Calculated properties

Calculations on a (001)-oriented surface of MgSi₂O₅ (Cmcm, #63) (19.2 Å film) with HSE06 hybrid DFT yield a mean nearest-neighbour (NN) spacing of 1.706 Å, a separation of the film's two opposite outermost atomic planes of 18.36 Å and a minimum nearest-neighbour distance of 1.548 Å. Calculations on a (100)-oriented surface of VRhAs (Pnma, #62) (9.1 Å film) with DFT (PBEsol) yield a mean nearest-neighbour (NN) spacing of 2.372 Å, a separation of the film's two opposite outermost atomic planes of 7.208 Å and a minimum nearest-neighbour distance of 2.275 Å. Calculations on an ultrathin sheet of RhNbSe₂Te₂ (Pm, #6) (1 layer) with r2SCAN+D3(BJ) yield a mean nearest-neighbour (NN) spacing of 2.575 Å, a thickness excluding van der Waals radii of 3.689 Å, a unit-cell edge length a of 3.565 Å and a lattice parameter b of 6.180 Å. With HSE06 hybrid DFT, we obtain for a (110)-oriented surface of Cs₂KRhCl₆ (Fm3̄m, #225) (7.4 Å film) a mean nearest-neighbour (NN) spacing of 2.639 Å, a separation of the film's two opposite outermost atomic planes of 6.553 Å and a minimum nearest-neighbour distance of 2.314 Å. With DFT (PBEsol), we obtain for a (112̄0)-oriented film of LiSn₃BiTe₅ (about 9 Å thick (on the ordered crystal's own axes), with Pb for the outermost Sn) a mean nearest-neighbour (NN) spacing of 2.906 Å, a thickness excluding van der Waals radii of 7.032 Å and a minimum distance d_min from a substitution site to any atom in the rest of the slab of 2.997 Å. Calculations on a (110)-oriented surface of TiAgZnIn (P4mm, #99) (4.2 Å film) with r2SCAN meta-GGA yield a mean nearest-neighbour (NN) spacing of 2.723 Å, a separation of the film's two opposite outermost atomic planes of 2.489 Å and a minimum nearest-neighbour distance of 2.650 Å. With r2SCAN meta-GGA, we obtain for a (010)-oriented surface of ScNiP (Pnma, #62) (7.4 Å film) a mean nearest-neighbour (NN) spacing of 2.366 Å, a separation of the film's two opposite outermost atomic planes of 5.713 Å and a minimum nearest-neighbour distance of 2.198 Å. With HSE06 hybrid DFT, we obtain for a (100)-oriented surface of KCaAs (P4/nmm, #129) (5.1 Å film) a mean nearest-neighbour (NN) spacing of 2.942 Å, a separation of the film's two opposite outermost atomic planes of 2.779 Å and a minimum nearest-neighbour distance of 2.849 Å. With r2SCAN meta-GGA, we obtain for a (101)-oriented surface of RhCu₂Al₃ (P4/mmm, #123) (11.4 Å film) a mean nearest-neighbour (NN) spacing of 2.512 Å, a separation of the film's two opposite outermost atomic planes of 10.24 Å and a minimum nearest-neighbour distance of 2.444 Å. Calculations on the (100) surface of La3Cu2Sn2 (Immm) (8.8 Å film) with r2SCAN meta-GGA yield a mean nearest-neighbour (NN) spacing of 2.783 Å, a separation of the film's two opposite outermost atomic planes of 7.161 Å and a minimum nearest-neighbour distance of 2.447 Å. With r2SCAN meta-GGA, we obtain for the (111) surface of Pt3O4 (Pm-3n) (6.4 Å film) a mean nearest-neighbour (NN) spacing of 1.936 Å, a separation of the film's two opposite outermost atomic planes of 4.910 Å and a minimum nearest-neighbour distance of 1.908 Å. Calculations on a (100)-oriented surface of Pd₆ZnSi (I4/mmm, #139) (8.1 Å film) with r2SCAN meta-GGA yield a mean nearest-neighbour (NN) spacing of 2.547 Å, a separation of the film's two opposite outermost atomic planes of 6.823 Å and a minimum nearest-neighbour distance of 2.389 Å. With DFT (PBEsol), we obtain for a (110)-oriented surface of FePt₅ (P4/mmm, #123) (3.9 Å film) a mean nearest-neighbour (NN) spacing of 2.625 Å, a separation of the film's two opposite outermost atomic planes of 1.898 Å and a minimum nearest-neighbour distance of 2.546 Å. With r2SCAN meta-GGA, we obtain for a (101̄0)-oriented surface of Mg₄Rh₂Ag₃ (P3̄m1, #164) (7.7 Å film) a mean nearest-neighbour (NN) spacing of 2.640 Å, a separation of the film's two opposite outermost atomic planes of 6.679 Å and a minimum nearest-neighbour distance of 2.542 Å. With r2SCAN meta-GGA, we obtain for a (110)-oriented surface of TiIr₈ (I4/mmm, #139) (11.5 Å film) a mean nearest-neighbour (NN) spacing of 2.658 Å, a separation of the film's two opposite outermost atomic planes of 9.432 Å and a minimum nearest-neighbour distance of 2.615 Å. With r2SCAN meta-GGA, we obtain for a (001)-oriented surface of SrPt₂Zn₄ (P4₂/mnm, #136) (10.3 Å film) a mean nearest-neighbour (NN) spacing of 2.618 Å, a separation of the film's two opposite outermost atomic planes of 8.561 Å and a minimum nearest-neighbour distance of 2.529 Å. With HSE06 hybrid DFT, we obtain for a (010)-oriented surface of CdSiN₂ (Pna2₁, #33) (6.7 Å film) a mean nearest-neighbour (NN) spacing of 1.809 Å, a separation of the film's two opposite outermost atomic planes of 5.709 Å and a minimum nearest-neighbour distance of 1.650 Å. With r2SCAN meta-GGA, we obtain for a (110)-oriented surface of PdAu₂Sn₄ (C2/m, #12) (11.7 Å film) a mean nearest-neighbour (NN) spacing of 2.703 Å, a separation of the film's two opposite outermost atomic planes of 10.61 Å and a minimum nearest-neighbour distance of 2.671 Å. Calculations on a (100)-oriented surface of MoRh₄Pt₄ (I4/mmm, #139) (8.2 Å film) with r2SCAN meta-GGA yield a mean nearest-neighbour (NN) spacing of 2.649 Å, a separation of the film's two opposite outermost atomic planes of 6.746 Å and a minimum nearest-neighbour distance of 2.603 Å. With r2SCAN meta-GGA, we obtain for the (001) surface of ScTaGa (P4/nmm) (14.9 Å film) a mean nearest-neighbour (NN) spacing of 2.804 Å, a separation of the film's two opposite outermost atomic planes of 12.51 Å and a minimum nearest-neighbour distance of 2.776 Å. Calculations on the (100) surface of Ag2InGaSe2Te2 (C2) (9.3 Å film) with HSE06 hybrid DFT yield a mean nearest-neighbour (NN) spacing of 2.542 Å, a separation of the film's two opposite outermost atomic planes of 9.914 Å and a minimum nearest-neighbour distance of 2.407 Å. With DFT (PBEsol), we obtain for a (111)-oriented film of Ir₆Al₂B (about 9 Å thick (on the ordered crystal's own axes), with In for the outermost Al) a mean nearest-neighbour (NN) spacing of 2.193 Å, a thickness excluding van der Waals radii of 7.658 Å and a minimum distance d_min from a substitution site to any atom in the rest of the slab of 2.818 Å. Calculations on a (100)-oriented surface of ordered InSe₀.₅S₀.₅ (P2/m, #10) (18.5 Å film) with DFT (PBEsol) yield a mean nearest-neighbour (NN) spacing of 2.579 Å, a separation of the film's two opposite outermost atomic planes of 16.68 Å and a minimum nearest-neighbour distance of 2.462 Å. Calculations on the (101) surface of Sc4Zn (I4/mmm) (12.7 Å film) with r2SCAN meta-GGA yield a mean nearest-neighbour (NN) spacing of 2.924 Å, a separation of the film's two opposite outermost atomic planes of 11.85 Å and a minimum nearest-neighbour distance of 2.814 Å.